Computed values

Mo(CO)6 adsorbed on a full inhibitor layer of ethanethiol (bound by EtSH → C2H5S* + ½ H2; 5.0 per nm²) on clean TiN(100) (1.78 nm² slab cell, gas phase at 10 Pa) was studied in transition-state theory on optB88-vdW//r2SCAN+rVV10 (remark: not checked against measurements; its electronic state is in doubt; with estimated vibrations), where its log10 of the equilibrium fractional coverage by the intact molecule at 250 °C, ignoring reactions equals -8.4.
Within transition-state theory on ωB97M-V//r2SCAN+rVV10, tris(tert-butoxy)(hydroxy)silane adsorbed on a full inhibitor layer of (dimethylamino)trimethylsilane (bound by SiMe3(NMe2) + H* → SiC3H9* + C2H7N; 2.8 per nm²), less one molecule per cell, on OH-terminated amorphous SiO2 (4.1 OH nm⁻²) (1.45 nm² slab cell, gas phase at 10 Pa) (remark: not checked against measurements; one patch of a glass that a learned potential made; the slab has a lower form; with estimated vibrations) is found to have a log10 of the equilibrium fractional coverage by the intact molecule at 250 °C, ignoring reactions of -6.6.
Bis(ethylcyclopentadienyl)ruthenium adsorbed on a full inhibitor layer of 1-hexene (bound by BuCHCH2 → C6H11* + ½ H2; 4.4 per nm²) on bare Ru(0001) (1.57 nm² cell, gas at 10 Pa) was studied in transition-state theory on r2SCAN+rVV10 (remark: not checked against measurements; with estimated vibrations), where its log10 of the equilibrium fractional coverage by the intact molecule at 250 °C, ignoring reactions equals -8.6.
Within transition-state theory on optB88-vdW//r2SCAN+rVV10, MoO2Cl2 adsorbed on a full inhibitor layer of ethanol (bound by EtOH → C2H5O* + ½ H2; 6.7 per nm²), less one molecule per cell, on clean W(110) surface (1.48 nm² slab cell, gas phase at 10 Pa) (remark: not checked against measurements; it binds more strongly between the inhibitors; the adsorbed precursor is ionized, so this holds only at about one per cell; the reference layer relaxed to a lower form; with estimated vibrations) is found to have a log10 of the equilibrium fractional coverage by the intact molecule at 400 °C, ignoring reactions of -6.9.
Within transition-state theory on r2SCAN+rVV10, tris(methylcyclopentadienyl)yttrium adsorbed on a full inhibitor layer of aniline (bound by aniline + OH* → C6H6N* + H2O; 4.2 per nm²) on OH-terminated amorphous HfO2 (6.7 OH nm⁻²) (1.19 nm² slab cell, gas phase at 10 Pa) (remark: not checked against measurements; one patch of a glass that a learned potential made; with estimated vibrations) is found to have a log10 of the equilibrium fractional coverage by the intact molecule at 250 °C, ignoring reactions of -6.8.